When one magnesium atom on an unsupported 1H-MoTe2 monolayer with a pair of tellurium vacancies stacked directly above one another in the two faces (initial adsorption site, periodic layer of 61 atoms per supercell) is calculated with r²SCAN+rVV10, the HOMO energy relative to the vacuum level on the atom's side is -4.58 eV and the E_LUMO vs. vacuum level on the side with the atom is -3.96 eV.